Computed values

SiH2OH* → SiH2* + OH* on Mo(111)
functional: optB88-vdW//rev-vdW-DF2
remark: the same calculation in rev-vdW-DF2 missed its lab check
activation barrier from the adsorbed reactant: 0.58 eV

the reaction CHCHN* → C2H2* + N* on Si-terminated NiSi2(111)
functional: RPBE//rev-vdW-DF2
remark: the surface itself rearranges
activation barrier from the adsorbed reactant: 1.93 eV

loss of one H atom from adsorbed SiH3 to the Si/Ti-terminated Ti5Si3(0001) surface, leaving SiH2* and H*
functional: rev-vdW-DF2
remark: this method missed its lab check; the program warned about an electronic state
activation barrier from the adsorbed reactant: 0.56 eV

the reaction CH2NH* → CHNH* + H* on Pt(111)
functional: RPBE//rev-vdW-DF2
activation barrier from the adsorbed reactant: 0.69 eV
energy of the transition state relative to the gas-phase reactant: 0.08 eV

bond scission in MoO2(NH3)Cl2* to give MoO2Cl2* and NH3* on a β-Mo2N(001) slab terminated by Mo and N atoms
functional: RPBE//rev-vdW-DF2
activation barrier from the adsorbed reactant: 0.70 eV

reaction Ru(chd)(CO)* → Ru(CO)* + chd* on Ru/Si-terminated CsCl-type RuSi(110), chd: 1,3-cyclohexadiene
functional: rev-vdW-DF2
remark: this method missed its lab check; the path may rise further; only an estimate, as no saddle converged
activation barrier from the adsorbed reactant: 1.61 eV

Al(CH3)2F* → Al(CH3)F* + CH3* on Rh(111)
functional: RPBE//rev-vdW-DF2
activation barrier from the adsorbed reactant: 0.06 eV
energy of the transition state relative to the gas-phase reactant: -0.65 eV

the reaction cyclo[CCHCHCHCH]* → CHCHCHCHC* on N/Ti-terminated TiN(100)
functional: r²SCAN+rVV10//rev-vdW-DF2
remark: the same calculation in rev-vdW-DF2 missed its lab check
activation barrier from the adsorbed reactant: 1.93 eV

the reaction CH2CH* → CH2C* + H* on Al/Sc-terminated Al3Sc(111)
functional: r²SCAN+rVV10//rev-vdW-DF2
remark: the same calculation in rev-vdW-DF2 missed its lab check
activation barrier from the adsorbed reactant: 1.10 eV

elementary step Ru(CH2CHCH2)* + * → Ru(CH2CHCH)* + H* on Ru(0001)
functional: rev-vdW-DF2
remark: this method missed its lab check
activation barrier from the adsorbed reactant: 0.38 eV

reaction Ni(dmap)2* → Ni(CH3N(CH2)CH2CH(CH3)O)(dmap)* + H* on Ni-terminated δ-Ni2Si(100) (axes b < a < c), dmap: 1-dimethylamino-2-propoxide
functional: RPBE//rev-vdW-DF2
activation barrier from the adsorbed reactant: 1.22 eV
energy of the transition state relative to the gas-phase reactant: 0.85 eV

reaction Rh(CH3NC(CH2)NCH3)(CO)2* → Rh(CO)2* + CH3NC(CH2)NCH3* on Si-terminated MnP-type RhSi(011) (axes b < a < c)
functional: RPBE//rev-vdW-DF2
activation barrier from the adsorbed reactant: 0.13 eV